First-principles data

* Mo(110), with half a layer of O in threefold hollows (2×1), surface Mo atom (bonded to O and 10 Mo, and to Br of the adsorbate; 1.1 Å below the adsorbate-free surface's top heavy atom) beside reacted HBr (split into Br (on Mo) and H (on Mo)), coverage 0.89 per nm²: PBEsol ΔSCF on r2SCAN+rVV10 geometries (remark: other products may be lower) binding energy of the Mo 3d5/2 photoemission line (zero at the Fermi level, calibrated using one measured line) 228.05 eV, Mo 3d5/2 core-level shift with respect to the substrate line 0.16 eV